First-principles data

| crystal | symmetry | functional | free-carrier plasma frequency [eV] | rms electron group velocity at E_F [×10⁵ m/s] | product of resistivity and mean free path [×10⁻¹⁶ Ω m²] | lowest Drude plasma frequency [eV] | maximum plasma frequency [eV] | product of bulk resistivity and mean free path (ρ_0λ) along the optimal axis [×10⁻¹⁶ Ω m²] |
|---|---|---|---|---|---|---|---|---|
| tetragonal Ca2Ge2NiRu | P-4m2 | r2SCAN | 3.38 | 3.98 | 17.8 | 3.25 | 3.44 | 16.8 |